Computed values

- Zn4Ca (I4/mmm, #139): PET-MAD-S 1.6 (machine-learned potential) (remark: doubtful: it relaxed to a cell whose proportions differ from the given one's by over 8%) ΔEf -0.27 eV/atom
- AlPdNiIn (F-43m): BLYP ΔEf -0.35 eV/atom
- Al2AuZr (P4/mmm, #123): OFR2 ΔEf -0.59 eV/atom
- Mn4TiSc (F-43m, #216): DFT-PBEsol ΔEf -0.23 eV/atom